Calculated properties

zinc-blende Sn0.5Ge0.5 was studied in r2SCAN+rVV10, where its density of states within about 0.4 eV of the Fermi level equals 0.035 states/eV per atom and its energy of mixing from Ge and Sn in the Fd-3m structure equals 28.14 meV/atom.

Within PBEsol, AuAg9InBi (Amm2, #38) (remark: doubtful: the cell and its end members may not have kept one structure) is found to have an energy of mixing from AuAg9In2 and AuAg9Bi2 in the Cmmm structure of 3.344 meV/atom.

Within LDA, Fe2O3 (R-3c) is found to have a net magnetic moment of 0.40 μB per atom. Measurements on Fe2O3 (γ (cubic, spinel type), Fd-3m) find a saturation moment per atom of 0.478 μB (at saturation).

Within r2SCAN+rVV10, a sheet of SnHfO3 (R-3) (2 layers) is found to have a theoretical smallest direct gap of 3.666 eV.

Within LDA, HfZrBr3Cl3 (P31m, #157) (remark: doubtful) is found to have a density of states within about 0.4 eV of the Fermi level of 0.337 states/eV per atom.

The (10-10) surface of Ga3AlIn2N6 (P31m) (4.9 Å film) was studied in PBE+D3(BJ), where its electron affinity equals 4.37 eV.

Within PET-OMat-S (machine-learned potential), FePtNi (P3m1) is found to have a lowest optical phonon at the zone centre (negative if imaginary) of 85.11 cm⁻¹.

a (10-10)-oriented PbSnS2 surface (R-3m, #166) (4.8 Å slab) was studied in PBEsol, where its electron affinity equals 4.07 eV.

Within WC, a (100)-oriented TiNiSi2 surface (Pmn21, #31) (7.6 Å slab) is found to have a density of states within about 0.2 eV of the Fermi level of 0.474 states/eV per atom.

Within r2SCAN, Si substituting for Bi in In2GaP2Bi (P3m1, #156) (1/4 substitution) (remark: doubtful) is found to have a substitution energy of 0.10 eV.

A neutral C-on-Si antisite (3-fold site) in Si2CGe (R3m, #160) (28 atoms/cell) was studied in PBEsol, where its density of states within about 0.4 eV of the Fermi level equals 0.257 states/eV per atom.

Within MACE-MPA-0 (machine-learned potential), a neutral N vacancy (site 2 of 3) in YSc4N5 (R-3m) (30-atom cell, from the pure elements) is found to have a formation energy of 3.00 eV.

Within r2SCAN+rVV10, an atomically thin sheet of TiSSe (P63mc, #186) (number of layers: 1) is found to have an electron affinity of 5.73 eV.

a (10-10)-oriented FeSe surface (P63/mmc, #194) (6.4 Å slab) was studied in MACE-MPA-0 (machine-learned potential), where its surface energy equals 0.43 J/m².

a (100)-oriented InGaPAs surface (Pmn21, #31) (6.2 Å slab) was studied in HSE06@PBE, where its electron affinity equals 4.40 eV.

Within HSE06@PBE, a sheet of 1T-HfSe2 (P-3m1) (5 layers) is found to have a theoretical band gap of 1.11 eV. In the lab, bulk HfSe2 (P-3m1) shows a band gap of 1.1 eV.

HfMoN2 (P-6m2) was studied in PBE, where its density of states within about 0.2 eV of the Fermi level equals 0.444 states/eV per atom and its mean Fermi velocity equals 4.426 10⁵ m/s.

A neutral Zn-site vacancy in ZnSiPAs (R3m, #160) (28 atoms/cell) was studied in LDA, where its density of states within about 0.4 eV of the Fermi level equals 0.191 states/eV per atom.

Within PET-MAD-S 1.6 (machine-learned potential), the (100) surface of Ag (C2/m) (10.3 Å film) is found to have a surface energy of 1.10 J/m². In the lab, Ag (Fm-3m) shows a mean surface energy of 1.14 J/m² (crystal-vapor).

Within LDA, Sr2OS (R-3m, #166) is found to have a volume of 20.7 Å³ per atom.

Within PBE0@PBE, an atomically thin sheet of InGaSSe (R3m, #160) (number of layers: 1) is found to have a theoretical smallest direct gap of 2.941 eV.

A neutral Ge-site vacancy in ordered Ge0.5Si0.5O2 (P21, #4) (24-atom cell, chemical potentials of the pure elements) was studied in PBE+D3 (remark: doubtful: it includes the strain energy of another functional's geometry), where its formation energy equals 11.08 eV.

Within LDA, the (010) surface of Hf2CN (Pmmn) (9.1 Å film) (remark: doubtful: it includes the strain energy of another functional's geometry) is found to have a surface energy of 2.06 J/m².

Within PBE, a neutral O-site vacancy (site 4 of 6) in ordered Hf0.25Zr0.75O2 (Pmm2, #25) (24-atom cell, chemical potentials of the pure elements) is found to have a formation energy of 6.02 eV.

SnGeSb4Te8 (P2/m) was studied in r2SCAN (remark: doubtful: the cells may differ in a second way, such as a distortion that only some of them made, so their differences needn't come from the stated change), where its energy of mixing from GeSb2Te4 and SnSb2Te4 in the R-3m structure equals 2.509 meV/atom.

rutile TiO2 was studied in HSE06, where its theoretical widest gap near the Fermi level equals 3.350 eV and its theoretical gap between filled and empty levels equals 3.350 eV. Measurements on it find a band gap of 3.0 eV (rutile, bulk).

Br substituting for S (site 2 of 2) in Hf2SSeTe2 (Cm) (1 in 4) was studied in PBE+D3(BJ), where its substitution energy equals 0.47 eV.

Within HSE06@PBE, an atomically thin sheet of BiSbTe3 (R3m, #160) (number of layers: 1) is found to have a theoretical band gap of 1.23 eV.

a (11-20)-oriented Ga2O3 surface (R-3, #148) (10.2 Å slab) was studied in r2SCAN+D4 (remark: doubtful: the cell isn't fully relaxed), where its theoretical band gap equals 2.78 eV. In experiments on bulk Ga2O3 (C2/m), the band gap is 4.9 eV (bulk).

Within PBE+D3(BJ), an atomically thin sheet of ordered GaTe0.5Se0.5 (P63mc, #186) (3-layer) is found to have a hole mass (harmonic mean over directions) of 1.422 m_e.

ordered Mg0.5Hg0.5Se (R3m, #160) was studied in B3LYP, where its theoretical widest gap near the Fermi level equals 1.300 eV and its theoretical gap between filled and empty levels equals 1.300 eV.

The (11-20) surface of ZnGeAs2 (R3m) (8.0 Å film) was studied in PBE, where its theoretical smallest direct gap equals 0.507 eV. Experiment gives bulk ZnGeAs2 (chalcopyrite, I-42d) a band gap of 1.16 eV.